cubic tin(II) telluride
functional: revPBE+D3
ΔE_f: -0.28 eV/atom
experiment: formation enthalpy = -61.2 kJ/mol (NaCl structure (B1), 298 K)

erbium metal (space group No. 194)
functional: optB86b-vdW
remark: 4f moments left out
magnetic moment per atom: 0.00 μB/atom
experiment: saturation moment per atom = 9 μB